Simulation summary

SiSe in No. 36; rev-vdW-DF2; volume per atom: 24 Å3/atom
Ta6MnFeIr8 in Immm; PET-OMat-S (machine-learned potential); volume per atom: 15 Å3/atom